Simulation summary

Calculations on HfZrSiGeSe8 [I-4] (1 + 1 superlattice) with PET-OMAD-S (machine-learned potential) yield a single-crystal elastic constant C44 of 16.09 GPa, a highest phonon frequency at q = 0 for the cell used in the calculation of 346.7 cm^-1, a Poisson's ratio (Hill) of 0.363, a polycrystalline longitudinal sound velocity of 4.285 km/s, a transverse sound velocity v<sub>t</sub> of the polycrystalline aggregate of 1.989 km/s and an elastic-constant Debye temperature T<sub>D</sub> of 238.5 K.